Computed values

compound & symmetry & system & method & largest lasting moment of a d shell in the paramagnet [μB] & largest instantaneous moment of a d shell [μB] & mass enhancement of the quasiparticles \\
\hline
NbHfSiN & R3m, no. 160 & - & PBEsol+DMFT & 0.052 & 1.689 & 1.051 \\
intermetallic NiIn$_{2}$ & I4/mcm, no. 140 & - & PBEsol+DMFT & 0.032 & 0.957 & 1.149 \\
CoNi5Al2 & I4/mmm & - & PBEsol+DMFT & 0.889 & 1.558 & 2.049 \\
β-molybdenum monoboride & Cmcm, no. 63 & (100) plane strained biaxially by +3.6% & PBEsol+DMFT & 0.109 & 1.727 & 1.098 \\